Boltzmann transport at a constant relaxation time (r2SCAN's bands fitted to HSE06's, with spin-orbit coupling) predicts that Na3As (sodium arsenide) (Fm-3m) (temperature: 600, bands: hse06, doping: 21) has a peak thermoelectric power factor (PF) for holes at 600 K with a constant relaxation time of 10 fs of 48.4 μW/(cm K²), a p-type PF_max (best axis, 600 K, τ = 10 fs) of 48.4 μW/(cm K²) and a p-type power factor anisotropy at 600 K (best-axis peak over worst-axis value at the same doping) of 1.0.
Boltzmann transport at a constant relaxation time (r2SCAN's bands fitted to HSE06's, with spin-orbit coupling) predicts that CrSi2 (chromium disilicide) (I4/mmm) has a peak thermoelectric power factor (PF) for holes at 600 K with a constant relaxation time of 10 fs of 21.1 μW/(cm K²), a p-type PF_max (best axis, 600 K, τ = 10 fs) of 31.1 μW/(cm K²), a S (undoped, T = 600 K) of -5 μV K⁻¹, an n-type conductivity mass at 600 K and a doping level of 10²⁰ cm⁻³ of 0.27 mₑ, a S (n-type, 10²⁰ cm⁻³, 600 K, constant τ) of -83 μV K⁻¹ and a hole m*_cond at p = 10²⁰ cm⁻³ and 600 K of 0.52 mₑ.
Boltzmann transport at a constant relaxation time (r2SCAN's bands fitted to HSE06's, with spin-orbit coupling) predicts that ZnAl2GeN4 (I-4) (temperature: 600, bands: hse06, doping: 21) has a peak thermoelectric power factor (PF) for holes at 600 K with a constant relaxation time of 10 fs of 86.5 μW/(cm K²), a p-type PF_max (best axis, 600 K, τ = 10 fs) of 104.7 μW/(cm K²) and a p-type power factor anisotropy at 600 K (best-axis peak over worst-axis value at the same doping) of 2.1.
Boltzmann transport at a constant relaxation time (r2SCAN's bands fitted to HSE06's, with spin-orbit coupling) predicts that CaCdO2 (Fd-3m) (temperature: 600, bands: hse06, doping: 21) has a peak thermoelectric power factor (PF) for holes at 600 K with a constant relaxation time of 10 fs of 93.6 μW/(cm K²), a p-type PF_max (best axis, 600 K, τ = 10 fs) of 93.6 μW/(cm K²) and a p-type power factor anisotropy at 600 K (best-axis peak over worst-axis value at the same doping) of 1.0.
Boltzmann transport at a constant relaxation time (r2SCAN's bands fitted to HSE06's, with spin-orbit coupling) predicts that ZnInAlGeN4 (I-4) (temperature: 600, bands: hse06, doping: 21) has a peak thermoelectric power factor (PF) for holes at 600 K with a constant relaxation time of 10 fs of 57.5 μW/(cm K²), a p-type PF_max (best axis, 600 K, τ = 10 fs) of 59.9 μW/(cm K²) and a p-type power factor anisotropy at 600 K (best-axis peak over worst-axis value at the same doping) of 1.1.